r2SCAN+SOC run on Zr₆RuTe₂ (P31m, no. 157), I-on-Te substitution (I_{Te}), 1 in 6 (remark: doubtful: it includes the strain energy of another functional's geometry) finished: energy of substitution = 1.68 eV
DFT (LDA) run on Cu₃ZnAl₂ (Imma, no. 74), neutral Al antisite on the Zn site (Al_{Zn}), 24-atom cell, from the pure elements (remark: doubtful: it includes the strain energy of another functional's geometry) finished: defect formation energy = 0.11 eV